We ran mTASK on AuSi6F5 (Cmcm, orthorhombic) and found that its calculated lowest direct bandgap is 1.015 eV.
We ran DFT-LDA on HgBH5 (C2/c, monoclinic) and found that its calculated lowest direct bandgap is 0.359 eV.
When C8H6N2O2S4 (P-1, triclinic) (at 1.5 GPa) is calculated with r2SCAN+D3(BJ), the calculated lowest direct bandgap is 1.169 eV.
When SnB2ZrO6 (R-3, rhombohedral) (on the lattice of SnB2TiO6) is calculated with r²SCAN, the calculated lowest direct bandgap is 3.144 eV.
We ran HSE06+D3(BJ) on C2N2Se (Cmce, orthorhombic) (at 4 GPa) and found that its calculated lowest direct bandgap is 4.323 eV.
We ran GGA-PBEsol on LuBiH2O2S2 (Pm) (on the lattice of YLuH2O2S2) and found that its calculated lowest direct bandgap is 2.113 eV.
We ran HLE17 on B3N2As (R32, rhombohedral) (-0.75% biaxial strain in the (0001) plane) and found that its calculated lowest direct bandgap is 2.010 eV.
We ran HSE on alpha-PbO2 and found that its calculated lowest direct bandgap is 0.182 eV.
When PbTeWO6 (P3, trigonal) is calculated with HSE, the calculated lowest direct bandgap is 4.224 eV and the directionally averaged hole effective mass (harmonic mean) is 1.315 mₑ.
We ran GW (G0W0 from PBE) on ordered CuZn0.5Cd0.5GaS3 (P1, triclinic) (+2.4% biaxial strain in the (001) plane, other dimensions held) and found that its calculated lowest direct bandgap is 0.793 eV.
When Ag2ZnSiSSe3 (Cm) is calculated with DFT-LDA, the calculated lowest direct bandgap is 0.527 eV.
When C4H10Se (P1, triclinic) is calculated with r2SCAN+D3(BJ), the calculated lowest direct bandgap is 3.910 eV.